DFT results

Within r2SCAN, a Pd_Nb center in trigonal LN is found to have a distance from the Pd atom to its nearest neighbour, O (charge -1) of 1.98 Å, a displacement of the Pd atom from the lattice site (charge -1) of 0.16 Å, a distance from the Pd atom to its nearest neighbour, O (charge -2) of 2.01 Å, a displacement of the Pd atom from the lattice site (charge -2) of 0.15 Å, a distance from the Pd atom to its nearest neighbour, O (charge -3) of 2.13 Å and a displacement of the Pd atom from the lattice site (charge -3) of 0.13 Å. A Pd_Hf center in ordered Hf0.5Zr0.5O2 [P-1] (alloy with an ordered atomic arrangement) was studied in HSE06, where its distance from the Pd atom to its nearest neighbour, O (charge -3) equals 2.07 Å, its displacement of the Pd atom from the lattice site (charge -3) equals 0.76 Å, its distance from the Pd atom to its nearest neighbour, O (charge -4) equals 1.95 Å and its displacement of the Pd atom from the lattice site (charge -4) equals 1.26 Å. Pd on Al's site in YAG (Y3Al5O12) [Ia-3d] (on the 16a site with 6 O neighbours at a mean 1.92 Å) was studied in DD-RSH-CAM, where its distance from the Pd atom to its nearest neighbour, O (charge +1) equals 1.96 Å, its displacement of the Pd atom from the lattice site (charge +1) equals 0.00 Å, its distance from the Pd atom to its nearest neighbour, O (charge 0) equals 2.01 Å, its displacement of the Pd atom from the lattice site (charge 0) equals 0.00 Å, its distance from the Pd atom to its nearest neighbour, O (charge -1) equals 2.17 Å and its displacement of the Pd atom from the lattice site (charge -1) equals 0.00 Å. Within DD-RSH-CAM, a Pd_Ti center in tetragonal barium titanium oxide [P4mm] (remark: the perfect host is probably unstable at 0 K) is found to have a distance from the Pd atom to its nearest neighbour, O (charge 0) of 1.93 Å, a displacement of the Pd atom from the lattice site (charge 0) of 0.18 Å, a distance from the Pd atom to its nearest neighbour, O (charge -2) of 2.18 Å, a displacement of the Pd atom from the lattice site (charge -2) of 0.11 Å, a distance from the Pd atom to its nearest neighbour, O (charge -3) of 2.20 Å and a displacement of the Pd atom from the lattice site (charge -3) of 0.10 Å.